With transition-state theory on PBE0-D3(BJ)//ωB97M-V, we obtain for the gas-phase reaction Hf(MeCp)2Me(OMe) + NH3 → Hf(MeCp)2Me(NH2) + MeOH (remark: not checked against measurements; the barrier from the reactants' complex may be much higher) a common logarithm of the pseudo-unimolecular rate constant in s⁻¹ at 200 °C with the co-reactant at 100 Pa of -7.2, a common logarithm of the pseudo-unimolecular rate constant in s⁻¹ at 300 °C with the co-reactant at 100 Pa of -5.8 and a common logarithm of the pseudo-unimolecular rate constant in s⁻¹ at 400 °C with the co-reactant at 100 Pa of -4.7.
Calculations on the gas-phase reaction RuCp(dmpd) + NH3 → RuCp(NH2) + Hdmpd (dmpd: 2,4-dimethylpentadienyl) with transition-state theory on PBE0-D3(BJ) (remark: not checked against measurements; the saddle lies below the separated products; the barrier from the reactants' complex may be much higher) yield a common logarithm of the pseudo-unimolecular rate constant in s⁻¹ at 200 °C with the co-reactant at 100 Pa of -13.3, a common logarithm of the pseudo-unimolecular rate constant in s⁻¹ at 300 °C with the co-reactant at 100 Pa of -9.3 and a common logarithm of the pseudo-unimolecular rate constant in s⁻¹ at 400 °C with the co-reactant at 100 Pa of -6.4.
Calculations on the gas-phase reaction Nb(NtBu)(NEt2)3 + SiH4 → Nb(NtBu)H(NEt2)2 + SiH3(NEt2) with transition-state theory on PBE0-D3(BJ)//ωB97M-V (remark: not checked against measurements; the saddle lies below the separated products; a lower saddle may have been missed) yield a common logarithm of the pseudo-unimolecular rate constant in s⁻¹ at 200 °C with the co-reactant at 100 Pa of -4.0, a common logarithm of the pseudo-unimolecular rate constant in s⁻¹ at 300 °C with the co-reactant at 100 Pa of -3.1 and a common logarithm of the pseudo-unimolecular rate constant in s⁻¹ at 400 °C with the co-reactant at 100 Pa of -2.4.
With transition-state theory on ωB97M-V//PBE0-D3(BJ), we obtain for the gas-phase reaction Sn(NEtMe)4 + H2S → Sn(NEtMe)3(SH) + HNEtMe (remark: not checked against measurements; the reactants first form a complex; the barrier from the reactants' complex may be much higher) a common logarithm of the pseudo-unimolecular rate constant in s⁻¹ at 200 °C with the co-reactant at 100 Pa of 1.8, a common logarithm of the pseudo-unimolecular rate constant in s⁻¹ at 300 °C with the co-reactant at 100 Pa of 1.8 and a common logarithm of the pseudo-unimolecular rate constant in s⁻¹ at 400 °C with the co-reactant at 100 Pa of 1.8.